First-principles data

1. methylated amorphous SiO2 with 2.8 × 10¹⁴ Si-CH3/cm² and 1.4 × 10¹⁴ OH/cm² (SiOCH model), reaction HCOOH → CH2O2(CH3)* (in which the surface's Si-C bond parts, with what it took from the surface in brackets), 1.45 nm² cell: ωB97M-V//r2SCAN+rVV10 (remark: not checked against measurements; one patch of a glass that a learned potential made; the slab may have a lower form) ΔE_rxn (separated reactants → adsorbed products) -1.19 eV
2. trigonal Te in P3_121, Cl at a substitutional site (Cl_Te): r2SCAN+rVV10 Q_Bader(Cl), q = +1 -0.57 e, Q_Bader(Cl), q = 0 -0.57 e, Q_Bader(Cl), q = -1 -0.58 e
3. substitutional S at the Al site of the Σ5 (310)[001] symmetric tilt grain boundary in CsCl-type NiAl, substituting for Al 1.3 Å from the boundary plane, one solute atom per 0.78 nm²: r²SCAN (remark: not checked against measurements) solute segregation energy, referenced to a substitutional site in bulk NiAl (negative values favour segregation) -1.66 eV
4. zb-Al0.67Sc0.33N with 12.5% of the cations replaced by Mg and 4.17% of the N sites left vacant for charge compensation, stress-free, one quasi-random Al26Sc16Mg6N46 cell: r2SCAN+rVV10 effective coordination number around Al 3.8, average first-shell bond length of Al 1.901 Å, effective coordination number around Sc 4.0, average first-shell bond length of Sc 2.079 Å, effective coordination number around Mg 3.3, average first-shell bond length of Mg 2.030 Å